formula & space group & case & method & remark & result & experiment \\
\hline
trigonal WMoCGe & P3m1 & - & LDA & - & DOS within ~0.2 eV of E_F 0.359 states/eV per atom; Fermi-surface average of v_F 4.621 10⁵ m/s & - \\
tetragonal CaRu₂P₂ & I4/mmm & - & PBE & - & DOS within ~0.2 eV of E_F 0.280 states/eV per atom & - \\
Ti₂InN MAX phase & - & - & PBE & - & DOS within ~0.2 eV of E_F 0.562 states/eV per atom & - \\
CdSnSe2 & P-4m2 & on the lattice of CdZnSe2 & r2SCAN & doubtful & DOS within ~0.2 eV of E_F 0.142 states/eV per atom & - \\
blue gold (AuIn₂) & - & at a pressure of 2 GPa & WC & - & DOS within ~0.2 eV of E_F 0.340 states/eV per atom; Fermi-surface average of v_F 11.74 10⁵ m/s & - \\
hcp Zn & P6₃/mmc & -2.4% isotropic strain within the (0001) plane & PBEsol+D3(BJ) & - & DOS within ~0.2 eV of E_F 0.198 states/eV per atom; orientationally averaged unscreened plasma frequency 9.554 eV; basal-plane Drude plasma energy ħω_p 8.615 eV; intraband plasma frequency ω_p (E ∥ c) 11.20 eV; (ρλ)_avg over directions 8.642 10⁻¹⁶ Ω m²; basal-plane ρλ 10.15 10⁻¹⁶ Ω m² & unstrained Zn (P63/mmc): plasma energy = 10.01 eV, plasma energy = 10 eV \\
L12 ZrIr₃ & - & +3% isotropic strain within the (001) plane & revPBE & - & DOS within ~0.2 eV of E_F 0.746 states/eV per atom; Fermi-surface average of v_F 4.900 10⁵ m/s; strain energy 33.11 meV/atom; avg. in-plane stress (+ = tension) 10.67 GPa & - \\
B2 TiRu & Pm3̄m & - & AM05 & - & DOS within ~0.2 eV of E_F 0.253 states/eV per atom; Fermi-surface average of v_F 7.389 10⁵ m/s; G_Hill 119.1 GPa; Young's modulus E in the Hill approximation 305.5 GPa; c11 453.0 GPa; c12 124.3 GPa & - \\